First-principles data

With HSE06 with spin–orbit coupling, we obtain for hole-type charge carriers in CaSn5Te6 (C2/m, monoclinic) a Seebeck coefficient α for a doping density of 1e+18/cm³ at 300 K of 257 μV K⁻¹, a Seebeck coefficient α for a doping density of 1e+19/cm³ at 300 K of 153 μV K⁻¹, a Seebeck coefficient α for a doping density of 1e+20/cm³ at 300 K of 95 μV K⁻¹ and a Seebeck coefficient α for a doping density of 1e+21/cm³ at 300 K of 38 μV K⁻¹.
With HSE06 with spin–orbit coupling, we obtain for electrons in Ba3WO6 (Fm-3m) a Seebeck coefficient α for a doping density of 1e+18/cm³ at 300 K of -559 μV K⁻¹, a Seebeck coefficient α for a doping density of 1e+19/cm³ at 300 K of -362 μV K⁻¹, a Seebeck coefficient α for a doping density of 1e+20/cm³ at 300 K of -176 μV K⁻¹ and a Seebeck coefficient α for a doping density of 1e+21/cm³ at 300 K of -51 μV K⁻¹.
With HSE06 with spin–orbit coupling, we obtain for hole-type charge carriers in smirnite (Bi2O2(TeO3)) a Seebeck coefficient α for a doping density of 1e+18/cm³ at 300 K of 557 μV K⁻¹, a Seebeck coefficient α for a doping density of 1e+19/cm³ at 300 K of 360 μV K⁻¹, a Seebeck coefficient α for a doping density of 1e+20/cm³ at 300 K of 174 μV K⁻¹ and a Seebeck coefficient α for a doping density of 1e+21/cm³ at 300 K of 29 μV K⁻¹.
Calculations on holes in InAsSe (Pnma) with r2SCAN with spin–orbit coupling (remark: The undoped crystal's own electrons and holes change the coefficient by 10 μV/K or more up to 10¹⁸ per cm³ at 900 K, and the second set's often at heavier doping and lower temperature too. Those values hang on the gap, and on giving electrons and holes the same relaxation time. r2SCAN usually makes a gap too narrow. HSE06 gives these bands a gap of 1.22 eV) yield a Seebeck coefficient α for a doping density of 1e+18/cm³ at 300 K of 521 μV K⁻¹, a Seebeck coefficient α for a doping density of 1e+19/cm³ at 300 K of 327 μV K⁻¹, a Seebeck coefficient α for a doping density of 1e+20/cm³ at 300 K of 166 μV K⁻¹ and a Seebeck coefficient α for a doping density of 1e+21/cm³ at 300 K of 49 μV K⁻¹.
With r2SCAN with spin–orbit coupling, we obtain for hole-type charge carriers in LiAlSi (F-43m, cubic) (remark: The undoped crystal's own electrons and holes change the coefficient by 10 μV/K or more up to 10¹⁹ per cm³ at 600 K and up to 10²⁰ at 900 K, and the second set's often at heavier doping and lower temperature too. Those values hang on the gap, and on giving electrons and holes the same relaxation time. r2SCAN usually makes a gap too narrow. HSE06 gives these bands a gap of 0.47 eV) a Seebeck coefficient α for a doping density of 1e+18/cm³ at 300 K of 494 μV K⁻¹, a Seebeck coefficient α for a doping density of 1e+19/cm³ at 300 K of 303 μV K⁻¹, a Seebeck coefficient α for a doping density of 1e+20/cm³ at 300 K of 128 μV K⁻¹ and a Seebeck coefficient α for a doping density of 1e+21/cm³ at 300 K of 31 μV K⁻¹.
With r2SCAN with spin–orbit coupling, we obtain for electrons in SmSF (P4/nmm) a Seebeck coefficient α for a doping density of 1e+18/cm³ at 300 K of -388 μV K⁻¹, a Seebeck coefficient α for a doping density of 1e+19/cm³ at 300 K of -199 μV K⁻¹ and a Seebeck coefficient α for a doping density of 1e+20/cm³ at 300 K of -61 μV K⁻¹.
Calculations on electron carriers in KAuF6 (R-3m, rhombohedral) with HSE06 with spin–orbit coupling yield a Seebeck coefficient α for a doping density of 1e+18/cm³ at 300 K of -806 μV K⁻¹, a Seebeck coefficient α for a doping density of 1e+19/cm³ at 300 K of -608 μV K⁻¹, a Seebeck coefficient α for a doping density of 1e+20/cm³ at 300 K of -410 μV K⁻¹ and a Seebeck coefficient α for a doping density of 1e+21/cm³ at 300 K of -216 μV K⁻¹.
With HSE06 with spin–orbit coupling, we obtain for hole-type charge carriers in HfZrTiPd4As4 (Pm, monoclinic) a Seebeck coefficient α for a doping density of 1e+18/cm³ at 300 K of 3 μV K⁻¹, a Seebeck coefficient α for a doping density of 1e+19/cm³ at 300 K of 3 μV K⁻¹, a Seebeck coefficient α for a doping density of 1e+20/cm³ at 300 K of 8 μV K⁻¹ and a Seebeck coefficient α for a doping density of 1e+21/cm³ at 300 K of 29 μV K⁻¹.
With HSE06 with spin–orbit coupling, we obtain for hole-type charge carriers in Cu2ZnSiS4 (Pmn21, orthorhombic) a Seebeck coefficient α for a doping density of 1e+18/cm³ at 300 K of 509 μV K⁻¹, a Seebeck coefficient α for a doping density of 1e+19/cm³ at 300 K of 314 μV K⁻¹, a Seebeck coefficient α for a doping density of 1e+20/cm³ at 300 K of 141 μV K⁻¹ and a Seebeck coefficient α for a doping density of 1e+21/cm³ at 300 K of 58 μV K⁻¹.
Calculations on electron carriers in elpasolite Cs2KScCl6 (Fm-3m, cubic) with HSE06 with spin–orbit coupling yield a Seebeck coefficient α for a doping density of 1e+18/cm³ at 300 K of -744 μV K⁻¹, a Seebeck coefficient α for a doping density of 1e+19/cm³ at 300 K of -546 μV K⁻¹, a Seebeck coefficient α for a doping density of 1e+20/cm³ at 300 K of -347 μV K⁻¹ and a Seebeck coefficient α for a doping density of 1e+21/cm³ at 300 K of -148 μV K⁻¹.
Calculations on holes in K2Sn2O3 (I213) with r2SCAN with spin–orbit coupling yield a Seebeck coefficient α for a doping density of 1e+18/cm³ at 300 K of 321 μV K⁻¹, a Seebeck coefficient α for a doping density of 1e+19/cm³ at 300 K of 143 μV K⁻¹ and a Seebeck coefficient α for a doping density of 1e+20/cm³ at 300 K of 41 μV K⁻¹.
With r2SCAN with spin–orbit coupling, we obtain for hole-type charge carriers in La2AgP2O (C2/m, monoclinic) (remark: The undoped crystal's own electrons and holes change the coefficient by 10 μV/K or more up to 10¹⁹ per cm³ at 600 K and up to 10²⁰ at 900 K, and the second set's often at heavier doping and lower temperature too. Those values hang on the gap, and on giving electrons and holes the same relaxation time. r2SCAN usually makes a gap too narrow. HSE06 gives these bands a gap of 0.57 eV) a Seebeck coefficient α for a doping density of 1e+18/cm³ at 300 K of 484 μV K⁻¹, a Seebeck coefficient α for a doping density of 1e+19/cm³ at 300 K of 290 μV K⁻¹, a Seebeck coefficient α for a doping density of 1e+20/cm³ at 300 K of 113 μV K⁻¹ and a Seebeck coefficient α for a doping density of 1e+21/cm³ at 300 K of 22 μV K⁻¹.
With r2SCAN with spin–orbit coupling, we obtain for hole-type charge carriers in ordered Cd0.5Zn0.5Se (P-4m2, tetragonal) a Seebeck coefficient α for a doping density of 1e+18/cm³ at 300 K of 445 μV K⁻¹, a Seebeck coefficient α for a doping density of 1e+19/cm³ at 300 K of 266 μV K⁻¹, a Seebeck coefficient α for a doping density of 1e+20/cm³ at 300 K of 136 μV K⁻¹ and a Seebeck coefficient α for a doping density of 1e+21/cm³ at 300 K of 45 μV K⁻¹.
With r2SCAN with spin–orbit coupling, we obtain for electron carriers in ZnC4N6 (Pnma, orthorhombic) a Seebeck coefficient α for a doping density of 1e+18/cm³ at 300 K of -649 μV K⁻¹, a Seebeck coefficient α for a doping density of 1e+19/cm³ at 300 K of -451 μV K⁻¹, a Seebeck coefficient α for a doping density of 1e+20/cm³ at 300 K of -255 μV K⁻¹ and a Seebeck coefficient α for a doping density of 1e+21/cm³ at 300 K of -87 μV K⁻¹.
Calculations on hole-type charge carriers in CdAlBiTe (R3m, rhombohedral) with HSE06 with spin–orbit coupling yield a Seebeck coefficient α for a doping density of 1e+18/cm³ at 300 K of 225 μV K⁻¹, a Seebeck coefficient α for a doping density of 1e+19/cm³ at 300 K of 99 μV K⁻¹ and a Seebeck coefficient α for a doping density of 1e+20/cm³ at 300 K of 54 μV K⁻¹.
Calculations on electron carriers in Tl2HgSiSe4 (I-42m, tetragonal) with HSE06 with spin–orbit coupling yield a Seebeck coefficient α for a doping density of 1e+18/cm³ at 300 K of -416 μV K⁻¹, a Seebeck coefficient α for a doping density of 1e+19/cm³ at 300 K of -226 μV K⁻¹ and a Seebeck coefficient α for a doping density of 1e+20/cm³ at 300 K of -86 μV K⁻¹.
With HSE06 with spin–orbit coupling, we obtain for electron carriers in Janus SnSeS (P3m1, trigonal) a Seebeck coefficient α for a doping density of 1e+18/cm³ at 300 K of -545 μV K⁻¹, a Seebeck coefficient α for a doping density of 1e+19/cm³ at 300 K of -348 μV K⁻¹, a Seebeck coefficient α for a doping density of 1e+20/cm³ at 300 K of -165 μV K⁻¹ and a Seebeck coefficient α for a doping density of 1e+21/cm³ at 300 K of -41 μV K⁻¹.
Calculations on holes in Tl2CdSnTe4 (I-42m) with r2SCAN with spin–orbit coupling (remark: The undoped crystal's own electrons and holes change the coefficient by 10 μV/K or more up to 10¹⁸ per cm³ at 600 K and up to 10¹⁹ at 900 K, and the second set's often at heavier doping and lower temperature too. Those values, of which some even have their sign reversed, hang on the gap, and on giving electrons and holes the same relaxation time. r2SCAN usually makes a gap too narrow. HSE06 gives these bands a gap of 0.68 eV) yield a Seebeck coefficient α for a doping density of 1e+18/cm³ at 300 K of 408 μV K⁻¹, a Seebeck coefficient α for a doping density of 1e+19/cm³ at 300 K of 216 μV K⁻¹, a Seebeck coefficient α for a doping density of 1e+20/cm³ at 300 K of 69 μV K⁻¹ and a Seebeck coefficient α for a doping density of 1e+21/cm³ at 300 K of 35 μV K⁻¹.
With HSE06 with spin–orbit coupling, we obtain for hole-type charge carriers in ScNbIr2Sb2 (Pmn21, orthorhombic) a Seebeck coefficient α for a doping density of 1e+18/cm³ at 300 K of 494 μV K⁻¹, a Seebeck coefficient α for a doping density of 1e+19/cm³ at 300 K of 299 μV K⁻¹, a Seebeck coefficient α for a doping density of 1e+20/cm³ at 300 K of 120 μV K⁻¹ and a Seebeck coefficient α for a doping density of 1e+21/cm³ at 300 K of 22 μV K⁻¹.
With HSE06 with spin–orbit coupling, we obtain for hole-type charge carriers in Au2SnS3 (Cmc21, orthorhombic) a Seebeck coefficient α for a doping density of 1e+18/cm³ at 300 K of 469 μV K⁻¹, a Seebeck coefficient α for a doping density of 1e+19/cm³ at 300 K of 275 μV K⁻¹, a Seebeck coefficient α for a doping density of 1e+20/cm³ at 300 K of 108 μV K⁻¹ and a Seebeck coefficient α for a doping density of 1e+21/cm³ at 300 K of 31 μV K⁻¹.
With HSE06 with spin–orbit coupling, we obtain for holes in ScNbNi2Sn2 (R3m) a Seebeck coefficient α for a doping density of 1e+18/cm³ at 300 K of 602 μV K⁻¹, a Seebeck coefficient α for a doping density of 1e+19/cm³ at 300 K of 404 μV K⁻¹, a Seebeck coefficient α for a doping density of 1e+20/cm³ at 300 K of 214 μV K⁻¹ and a Seebeck coefficient α for a doping density of 1e+21/cm³ at 300 K of 69 μV K⁻¹.
Calculations on hole-type charge carriers in AgGaTeS (Cc, monoclinic) with HSE06 with spin–orbit coupling yield a Seebeck coefficient α for a doping density of 1e+18/cm³ at 300 K of 392 μV K⁻¹, a Seebeck coefficient α for a doping density of 1e+19/cm³ at 300 K of 208 μV K⁻¹, a Seebeck coefficient α for a doping density of 1e+20/cm³ at 300 K of 91 μV K⁻¹ and a Seebeck coefficient α for a doping density of 1e+21/cm³ at 300 K of 73 μV K⁻¹.
Calculations on hole-type charge carriers in olivine-type LiInSiO4 with r2SCAN with spin–orbit coupling yield a Seebeck coefficient α for a doping density of 1e+18/cm³ at 300 K of 741 μV K⁻¹, a Seebeck coefficient α for a doping density of 1e+19/cm³ at 300 K of 543 μV K⁻¹, a Seebeck coefficient α for a doping density of 1e+20/cm³ at 300 K of 346 μV K⁻¹ and a Seebeck coefficient α for a doping density of 1e+21/cm³ at 300 K of 158 μV K⁻¹.
With HSE06 with spin–orbit coupling, we obtain for holes in In4P6N12S (Cm) a Seebeck coefficient α for a doping density of 1e+18/cm³ at 300 K of 621 μV K⁻¹, a Seebeck coefficient α for a doping density of 1e+19/cm³ at 300 K of 423 μV K⁻¹, a Seebeck coefficient α for a doping density of 1e+20/cm³ at 300 K of 233 μV K⁻¹ and a Seebeck coefficient α for a doping density of 1e+21/cm³ at 300 K of 76 μV K⁻¹.
With HSE06 with spin–orbit coupling, we obtain for electron carriers in BaCa6O(PO4)4 (R-3m, rhombohedral) a Seebeck coefficient α for a doping density of 1e+18/cm³ at 300 K of -422 μV K⁻¹, a Seebeck coefficient α for a doping density of 1e+19/cm³ at 300 K of -230 μV K⁻¹, a Seebeck coefficient α for a doping density of 1e+20/cm³ at 300 K of -78 μV K⁻¹ and a Seebeck coefficient α for a doping density of 1e+21/cm³ at 300 K of -15 μV K⁻¹.
With r2SCAN with spin–orbit coupling, we obtain for electrons in TiCoAs (Pnma) (remark: The undoped crystal's own electrons and holes change the coefficient by 10 μV/K or more up to 10²⁰ per cm³ at 300 K, up to 10²¹ at 600 K and up to 10²¹ at 900 K, and the second set's often at heavier doping and lower temperature too. Those values hang on the overlap, and on giving electrons and holes the same relaxation time. r2SCAN can close a real gap. HSE06 gives these bands no gap) a Seebeck coefficient α for a doping density of 1e+18/cm³ at 300 K of -4 μV K⁻¹, a Seebeck coefficient α for a doping density of 1e+19/cm³ at 300 K of -5 μV K⁻¹, a Seebeck coefficient α for a doping density of 1e+20/cm³ at 300 K of -14 μV K⁻¹ and a Seebeck coefficient α for a doping density of 1e+21/cm³ at 300 K of -39 μV K⁻¹.
With HSE06 with spin–orbit coupling, we obtain for hole-type charge carriers in LaCoAl4 (Pmma, orthorhombic) a Seebeck coefficient α for a doping density of 1e+18/cm³ at 300 K of -10 μV K⁻¹, a Seebeck coefficient α for a doping density of 1e+19/cm³ at 300 K of -10 μV K⁻¹, a Seebeck coefficient α for a doping density of 1e+20/cm³ at 300 K of -6 μV K⁻¹ and a Seebeck coefficient α for a doping density of 1e+21/cm³ at 300 K of 18 μV K⁻¹.
Calculations on electron carriers in TiGeTe6 (C2/m, monoclinic) with r2SCAN with spin–orbit coupling (remark: The undoped crystal's own electrons and holes change the coefficient by 10 μV/K or more up to 10¹⁹ per cm³ at 600 K and up to 10²⁰ at 900 K, and the second set's often at heavier doping and lower temperature too. Those values hang on the gap, and on giving electrons and holes the same relaxation time. r2SCAN usually makes a gap too narrow. HSE06 gives these bands a gap of 0.48 eV) yield a Seebeck coefficient α for a doping density of 1e+18/cm³ at 300 K of -464 μV K⁻¹, a Seebeck coefficient α for a doping density of 1e+19/cm³ at 300 K of -276 μV K⁻¹, a Seebeck coefficient α for a doping density of 1e+20/cm³ at 300 K of -134 μV K⁻¹ and a Seebeck coefficient α for a doping density of 1e+21/cm³ at 300 K of -25 μV K⁻¹.
Calculations on electron carriers in ordered Hf0.5Ti0.5O2 (I-4m2, tetragonal) with HSE06 with spin–orbit coupling yield a Seebeck coefficient α for a doping density of 1e+18/cm³ at 300 K of -551 μV K⁻¹, a Seebeck coefficient α for a doping density of 1e+19/cm³ at 300 K of -355 μV K⁻¹, a Seebeck coefficient α for a doping density of 1e+20/cm³ at 300 K of -172 μV K⁻¹ and a Seebeck coefficient α for a doping density of 1e+21/cm³ at 300 K of -36 μV K⁻¹.
With r2SCAN with spin–orbit coupling, we obtain for holes in C6H3CsN2O6 (P-1) (remark: The holes are so heavy that they may hop rather than move in bands, which the calculation assumes) a Seebeck coefficient α for a doping density of 1e+18/cm³ at 300 K of 681 μV K⁻¹, a Seebeck coefficient α for a doping density of 1e+19/cm³ at 300 K of 483 μV K⁻¹, a Seebeck coefficient α for a doping density of 1e+20/cm³ at 300 K of 286 μV K⁻¹ and a Seebeck coefficient α for a doping density of 1e+21/cm³ at 300 K of 97 μV K⁻¹.
With HSE06 with spin–orbit coupling, we obtain for electron carriers in ordered Hf0.5Ti0.5S3 (Pm, monoclinic) a Seebeck coefficient α for a doping density of 1e+18/cm³ at 300 K of -538 μV K⁻¹, a Seebeck coefficient α for a doping density of 1e+19/cm³ at 300 K of -341 μV K⁻¹, a Seebeck coefficient α for a doping density of 1e+20/cm³ at 300 K of -156 μV K⁻¹ and a Seebeck coefficient α for a doping density of 1e+21/cm³ at 300 K of -35 μV K⁻¹.
Calculations on electron carriers in calcite-type ScBO3 (R-3c, rhombohedral) with r2SCAN with spin–orbit coupling yield a Seebeck coefficient α for a doping density of 1e+18/cm³ at 300 K of -645 μV K⁻¹, a Seebeck coefficient α for a doping density of 1e+19/cm³ at 300 K of -447 μV K⁻¹, a Seebeck coefficient α for a doping density of 1e+20/cm³ at 300 K of -253 μV K⁻¹ and a Seebeck coefficient α for a doping density of 1e+21/cm³ at 300 K of -94 μV K⁻¹.